{"formula": "orthorhombic zirconium platinum germanide (ZrPtGe)", "sg": "Pnma", "case": "valence-band holes", "xc": "r2SCAN + spin-orbit coupling", "remark": "The undoped crystal's own electrons and holes change the coefficient by 10 μV/K or more up to 10²⁰ per cm³ at 300 K, up to 10²¹ at 600 K and up to 10²¹ at 900 K, and the second set's often at heavier doping and lower temperature too. Those values, of which some even have their sign reversed, hang on the overlap, and on giving electrons and holes the same relaxation time. HSE06 gives these bands no gap", "S at carrier concentration 1e+18 cm⁻³ and T = 300 K [μV/K]": -27, "S at carrier concentration 1e+19 cm⁻³ and T = 300 K [μV/K]": -25, "S at carrier concentration 1e+20 cm⁻³ and T = 300 K [μV/K]": 1, "S at carrier concentration 1e+21 cm⁻³ and T = 300 K [μV/K]": 59}
{"formula": "orthorhombic barium aluminum sulfide (BaAl4S7)", "sg": "Pmn2_1", "case": "at 300 K", "xc": "r2SCAN meta-GGA", "median free path of the heat carriers [nm]": 2.6, "median velocity of the phonons responsible for heat conduction [km/s]": 1.5, "median relaxation time of heat-carrying phonons [ps]": 2.1}
{"formula": "monoclinic lanthanum bismuth oxide (La3BiO3)", "sg": "C2/m", "xc": "r2SCAN meta-GGA", "pressure coefficient of the highest-frequency mode [cm-1/GPa]": 6.5, "Grüneisen parameter γi of the highest-wavenumber mode": 1.17, "smallest Gruneisen parameter of phonon modes at 50 cm-1 and above": -0.15, "volumetric elastic modulus [GPa]": 81}
{"formula": "SrGe2", "sg": "P-3m1", "xc": "r2SCAN meta-GGA", "electron–phonon coupling constant λ": 0.15, "share of the total EPC constant due to the three lowest-frequency phonon branches [%]": 38, "superconducting Tc [K]": 0.00, "anisotropic superconducting transition temperature [K]": 0.00, "electronic specific heat coefficient γ including electron-phonon enhancement [mJ/(K² mol of formula units)]": 0.77, "density of states at the Fermi level for both spins [per eV per atom]": 0.09}